First-principles data

Task: estimate the HSEsol result for a neutral Te-on-In antisite (5-fold site) in a sheet of In2Al2Se3Te3 (20-atom cell) (remark: doubtful: a missing or small moment may come from starting with too little spin, or none).
Answer: net spin magnetic moment per cell 0.000 μ_B and maximum local spin moment 0.000 μ_B

Q: What does PBE give for Mo replacing Ta in K<sub>2</sub>TaNbO<sub>6</sub> (Fm-3m) (site fraction 1/4) (remark: doubtful)?
A: The net spin magnetic moment per cell is 0.327 μ_B and the maximum local spin moment is 0.173 μ_B.

Task: estimate the PBEsol+D3 result for Cd substituting for Li in Li2Si2O5 (Ccc2) (12.5% Cd) (remark: doubtful: a missing or small moment may come from starting with too little spin, or none).
Answer: net spin magnetic moment per cell 0.000 μ_B and maximum local spin moment 0.000 μ_B

Task: estimate the PBE0 result for Pb replacing Ga in ScIn<sub>2</sub>GaO<sub>6</sub> (R3) (site fraction 1/4) (remark: doubtful).
Answer: net spin magnetic moment per cell 1 μ_B

Task: estimate the r²SCAN result for neutral Li in an interstitial position in wurtzite MgTe (36-atom simulation cell).
Answer: net spin magnetic moment per cell 0.996 μ_B and maximum local spin moment 0.026 μ_B

Task: estimate the PBE result for S replacing N (next to 1 Al and 4 Sc) in ScAl<sub>2</sub>N<sub>3</sub> (P-3m1) (site fraction 1/18) (remark: doubtful: the moment doesn't fit the electron count, so bands are partly filled on this k-mesh).
Answer: net spin magnetic moment per cell 0.750 μ_B and maximum local spin moment 0.052 μ_B

Q: What does TASK give for a neutral vacant Sn site in Sn<sub>2</sub>GeSiO<sub>8</sub> (Cmmm) (24-atom simulation cell) (remark: doubtful)?
A: The net spin magnetic moment per cell is 4 μ_B.

Task: estimate the LAK result for a neutral vacant Zr site in t-ZrO<sub>2</sub> (24-atom simulation cell).
Answer: net spin magnetic moment per cell 4 μ_B and maximum local spin moment 0.677 μ_B

Q: What does PW91 give for Pd replacing Cu (next to 4 Cu and 8 Ni) in Ni<sub>4</sub>MnCu<sub>3</sub> (I4/mmm) (Pd doping level: 16.7%)?
A: The net spin magnetic moment per cell is 10.77 μ_B and the maximum local spin moment is 3.376 μ_B.

Task: estimate the PBEsol result for the neutral P self-interstitial in Al<sub>2</sub>BP<sub>3</sub> (I-4m2) (30-atom simulation cell).
Answer: net spin magnetic moment per cell 0.926 μ_B and maximum local spin moment 0.177 μ_B

Q: What does r²SCAN give for a neutral vacant Si site in chalcopyrite MgSiN<sub>2</sub> (I-42d) (32-atom simulation cell)?
A: The net spin magnetic moment per cell is 4 μ_B and the maximum local spin moment is 0.576 μ_B.

Q: What does PBEsol give for a neutral vacant Al site in ordered Ga<sub>0.75</sub>Al<sub>0.25</sub>P (Pmm2) (32-atom simulation cell) (remark: doubtful: the moment doesn't fit the electron count, so bands are partly filled on this k-mesh)?
A: The net spin magnetic moment per cell is 1.887 μ_B and the maximum local spin moment is 0.153 μ_B.